At the DFT-PBEsol level, LaY3Ni8 (Cm, #8) shows a near-Fermi-level density of states (DOS, window half-width ≈ 0.4 eV) of 0.653 states/eV per atom.
At the DFT-r2SCAN level, P substituting for O (4-fold site) in ZnGeO3 (Pnma) (1 in 24) shows a substitution energy of 6.75 eV.
According to DFT-PBEsol, a (001)-oriented Au3GaSn surface (P2_1/m, #11) (8.6 Å film) has a surface energy σ of 0.74 J m-2.
At the DFT-PBEsol level, TiMo2Al (F-43m, #216) shows a near-Fermi-level density of states (DOS, window half-width ≈ 0.2 eV) of 1.068 states/eV per atom, a mean Fermi speed of 2.481 10⁵ m/s, a Hill-averaged shear modulus GH of 46.84 GPa, a Hill Young's modulus EH of 130.2 GPa, a stiffness matrix element C11 of 217.3 GPa and a stiffness matrix element C12 of 184.9 GPa.
According to rev-vdW-DF2, the (001) surface of foordite (tin niobate) (11.1 Å film) (remark: doubtful: it includes the strain energy of another functional's geometry) has a surface energy σ of 0.82 J m-2.
At the HSEsol level, a (11-20)-oriented MnHgTe2 surface (R-3m, #166) (3.8 Å film) shows a maximum spin magnetic moment on a single atom of 4.585 μ_B.
According to HSE06@PBE, a (10-10)-oriented PbCdSe2 surface (P6_3mc, #186) (3.7 Å film) has a calculated Eg (direct) of 2.228 eV.
According to r2SCAN+D3(BJ), a neutral C vacancy (site 2 of 3) in Zr7C3N4 (Cm) (42-atom cell, from the pure elements) (remark: doubtful: it includes the strain energy of another functional's geometry) has a formation energy E_f of 2.19 eV.
According to DFT (LDA), ordered Mg0.25Zn0.75Se0.125S0.125Te0.75 (Cm, #8) has a calculated Eg of 1.09 eV.
At the r2SCAN-L level, La4Ir3RhAu2 (Cm) shows an atomic volume of 23.8 Å3/atom.
At the optB86b-vdW level, MgCdZnTe3 (Imm2, #44) (remark: doubtful: it includes the strain energy of another functional's geometry) shows an enthalpy of formation of -0.54 eV per atom.
At the DFT-r2SCAN level, the (0001) surface of Mn (P63/mmc) (4.0 Å film) shows a surface energy σ of 2.89 J m-2.
At the DFT-r2SCAN level, a (110)-oriented InNiBi surface (F-43m, #216) (4.5 Å film) shows a mean nearest-neighbour distance of 2.554 angstrom, a vertical distance between the film's topmost and bottommost nuclei of 2.931 angstrom and a shortest interatomic distance of 2.468 angstrom.
At the TASK level, a sheet of In2Ga4Te3S3 (remark: doubtful) shows an ionization energy of 5.84 eV.
At the HISS level, the (110) surface of Rb2PdF3Cl (Amm2) (8.9 Å film) shows a calculated Eg of 4.71 eV.
At the DFT-r2SCAN level, HfAs (Cmcm, #63) shows a unit-cell parameter a of 3.607 angstrom, a unit-cell edge length b of 9.771 angstrom, a c of 13.18 angstrom, a mass per unit volume of 10.87 g/cm^3, a mean nearest-neighbour distance of 2.677 angstrom and a shortest interatomic distance of 2.611 angstrom.
According to DFT (LDA), Ca2CuO3 (dicalcium cuprate) (Immm, #71) has a near-Fermi-level density of states (DOS, window half-width ≈ 0.4 eV) of 0.120 states/eV per atom.
According to DFT-r2SCAN, a (110)-oriented Ta2WCu surface (P4/mmm, #123) (4.6 Å film) has a mean nearest-neighbour distance of 2.598 angstrom, a vertical distance between the film's topmost and bottommost nuclei of 2.259 angstrom and a shortest interatomic distance of 2.576 angstrom.
At the DFT-PBEsol level, FeSeO3F (P2_1/c, #14) (remark: not the ground state) shows a maximum spin magnetic moment on a single atom of 3.886 μ_B.
At the SevenNet-l3i5 (machine-learned potential) level, Ni_Pd (site 2 of 3) in Hf3Pd5 (P4/mmm, #123) (1 in 20) shows a substitution energy of 0.42 eV.
According to DFT-PBEsol, Tl substituting for Sn (next to 2 Ge, 1 Si and 1 Sn) in Sn3Ge3Si2 (Pm) (1 in 12) has a near-Fermi-level density of states (DOS, window half-width ≈ 0.4 eV) of 0.149 states/eV per atom.
At the PET-OMAD-S (machine-learned potential) level, Ag_Cu (next to 6 Pd and 2 Pt) in PtPd5Cu6 (C2/m, #12) (1 in 18) shows a substitution energy of 0.52 eV.
At the HISS level, a (010)-oriented ordered Cd0.2Zn0.8S0.4Te0.6 surface (Cm, #8) (8.3 Å film) shows an ionization energy of 6.39 eV.
At the DFT-r2SCAN level, Ti4InC2P (P-6m2, #187) shows a near-Fermi-level density of states (DOS, window half-width ≈ 0.4 eV) of 0.461 states/eV per atom.